DFT results

compound  case  theory  remark  result
polar o-phase (Pca21) Hf0.5Zr0.5O2 (101) film with 4 layers of metal ions and vacuum on both sides  polar axis c, Hf and Zr in alternate planes, bare  r2SCAN+rVV10  not checked against measurements; the k-mesh can miss a band edge  ionisation energy (polarization's positive face) 5.35 eV; ionisation energy (polarization's negative face) 6.29 eV; electron affinity (polarization's positive face) 1.88 eV; electron affinity (polarization's negative face) 2.83 eV; calculated band gap (counting any surface states) 3.46 eV
a free-standing (010) film of 6 cation layers cut from polar orthorhombic (Pca21) ZrO2  polar axis c, with 1 × (O added as a peroxide) on each face per 27 Å² cell  one-shot HSE06 on r2SCAN+rVV10 orbitals and geometries  not checked against measurements; the k-mesh can miss a band edge  ionisation energy (mean of both faces) 8.05 eV; electron affinity (mean of both faces) 2.93 eV; calculated band gap (counting any surface states) 5.12 eV
a free-standing (-101) film of 8 cation layers cut from monoclinic (P21/c) HfO2  with 3 NH3 taken up on each face per 35 Å² cell  r2SCAN+rVV10  not checked against measurements; some molecules are loosely bound and turn easily; sensitive to the arrangement of H; the k-mesh can miss a band edge  ionisation energy (face with the higher vacuum level) 4.70 eV; ionisation energy (face with the lower vacuum level) 4.19 eV
(001) slab in vacuum with 6 cation layers cleaved from bulk θ-Al2O3 (space group C2/m)  indexed on a 11.8 × 2.9 × 5.6 Å cell, 2×1 cell, with 2 × (O replaced by NH) on each face per 34 Å² cell  one-shot HSE06 on r2SCAN+rVV10 orbitals and geometries  not checked against measurements; sensitive to the arrangement of H; the k-mesh can miss a band edge  ionisation energy (mean of both faces) 7.26 eV; electron affinity (mean of both faces) 1.63 eV; calculated band gap (counting any surface states) 5.63 eV